Simulation summary

Ga2S2Te (#9), (010) face, 6.9-Å-thick slab by DFT-HSE06 -> computed energy gap 1.98 eV
K2CuIrH6 (#164), (11-20) face, 5.6-Å-thick slab by DFT-PBEsol -> computed energy gap 1.72 eV
InSbSe (#6), atomically thin sheet, 4L by rVV10 (remark: doubtful: the gap is so narrow that the bands may be crossed or inverted) -> computed energy gap 0.02 eV
SrPbZn2O2S2 (P3m1) by HSE12 -> computed energy gap 3.59 eV
Cs4MgP2 (#166) by DFT-PBEsol -> computed energy gap 0.53 eV
SrTl2O2 (#166) by r2SCAN+D3(BJ) -> computed energy gap 2.02 eV
Ba2YS3 (P-3m1), (11-20) surface, 12.5 Å film by r2SCAN+rVV10 -> computed energy gap 0.00 eV
BeCdSn2P4 (#82) by DD-r2SCANH -> computed energy gap 1.56 eV